Calculated properties

zinc-blende indium arsenide (F4̄3m, No. 216), point defect Sn_As, defect conc. 1E20/cm3, q = +1, 2 unpaired e⁻, excl. free-carrier scattering by PBEsol (partly with r2SCAN force constants) + T-matrix and Boltzmann transport (remark: the same calculation in r2SCAN missed its lab check on dopants that give free carriers; leaves out scattering by the defect's spin or reorientation; rough, as its electronic state depends on the k-points; the host's gap nearly or wholly closes in this functional) → lattice thermal conductivity at room temperature with defect scattering from the mass difference only 19.1 W/(m·K)
cubic indium phosphide (F4̄3m, No. 216), point defect As_In, charge state +1, 1 unpaired electron, free-carrier scattering neglected, defect concentration 1 × 10²⁰ cm⁻³ by PBEsol (partly with r2SCAN force constants) + T-matrix and Boltzmann transport (remark: the same calculation in r2SCAN missed its lab check on dopants that give free carriers; leaves out scattering by the defect's spin or reorientation; from a small supercell, whose images affect the defect strongly) → lattice thermal conductivity at room temperature with defect scattering from the mass difference only 39.4 W/(m·K)
4H-SiC (P63mc), W on C's site, 4H polytype, hexagonal (h) C site, charge +3, 1 unpaired electron, W relaxed off the site, like an interstitial beside a vacancy, no free-carrier scattering, 1e20 defects/cm³, averaged over directions by PBEsol (partly with r2SCAN force constants) + T-matrix and Boltzmann transport (remark: the same calculation in r2SCAN missed its lab check on dopants that give free carriers; the defect's scattering is probably a little low; leaves out scattering by the defect's spin or reorientation; from a small supercell, whose images affect the defect strongly) → lattice contribution to thermal conductivity at room temperature including boundary scattering with Lb = 20 nm 18.9 W/(m·K), lattice contribution to thermal conductivity at room temperature including boundary scattering with Lb = 100 nm 31.1 W/(m·K), lattice contribution to thermal conductivity at room temperature including boundary scattering with Lb = 1000 nm 41.2 W/(m·K)
zinc-blende Ge₀.₅Si₀.₅ (F4̄3m, No. 216), point defect Ir_Ge, modeled as ordered, uncharged defects at 1E20/cm³, 1 unpaired e⁻ each by HSE06 (partly with r2SCAN force constants) + T-matrix and Boltzmann transport (remark: the same calculation in r2SCAN missed its lab check; leaves out scattering by the defect's spin or reorientation; from a small supercell, whose images affect the defect strongly; the real, disordered material conducts heat much less well) → lattice contribution to thermal conductivity at room temperature including boundary scattering with Lb = 20 nm 7.34 W/(m·K), lattice contribution to thermal conductivity at room temperature including boundary scattering with Lb = 100 nm 13.5 W/(m·K), lattice contribution to thermal conductivity at room temperature including boundary scattering with Lb = 1000 nm 19.1 W/(m·K)